Computed values

According to DFT-PBEsol, In3NaP2Te2 in P-4m2, No. 115 (remark: doubtful: the gap is so narrow that the bands may be inverted) has a harmonic mean of the directional hole effective masses of 0.834 mₑ.

At the LDA (VWN) level, CaPbF4 in P4/mmm, No. 123 shows a harmonic mean of the directional hole effective masses of 2.361 mₑ.

According to DFT-r2SCAN, Mg2SrBr6 in P-62m (remark: doubtful) has a harmonic mean of the directional hole effective masses of 0.862 mₑ.

At the LAK level, Mg6S5Se in C2/m shows a harmonic mean of the directional hole effective masses of 0.553 mₑ.

At the DFT-r2SCAN level, InGaAl2O6 in R3m (remark: doubtful) shows a harmonic mean of the directional hole effective masses of 1.740 mₑ.

According to DFT-HSE06, Ga5InAs3Sb3 in P3m1, No. 156 (remark: doubtful: the gap is so narrow that the bands may be inverted) has a harmonic mean of the directional hole effective masses of 0.084 mₑ.

According to r²SCAN+D3(BJ), Bi4Te4SeS in P2/m, No. 10 has a harmonic mean of the directional hole effective masses of 0.195 mₑ, a max. Γ phonon freq. (computed cell) of 184.3 cm-1 and an alloy formation enthalpy from the R-3m parent compounds Bi2Te2Se and Bi2Te2S of 2.276 meV per atom.

At the DFT-PBEsol level, CdSnSTe in Cm shows a harmonic mean of the directional hole effective masses of 1.071 mₑ.

At the MS2 level, LaBa2AsO6 in Fm-3m, No. 225 (remark: doubtful) shows a harmonic mean of the directional hole effective masses of 1.733 mₑ.

At the DFT-PBEsol level, ZnMg4Te5 in R3m, No. 160 shows a harmonic mean of the directional hole effective masses of 0.355 mₑ, a Voigt–Reuss–Hill shear modulus of 13.00 GPa, an E_Hill of 35.04 GPa, an elastic stiffness coefficient c11 of 58.58 GPa and an elastic stiffness coefficient c12 of 28.60 GPa.

According to DFT-r2SCAN, Hg2Zn3S3Se2 in R3m has a harmonic mean of the directional hole effective masses of 0.200 mₑ.

According to r²SCAN+D3(BJ)-ATM, Nb2InK3O8 in P-3m1, No. 164 has a harmonic mean of the directional hole effective masses of 2.455 mₑ.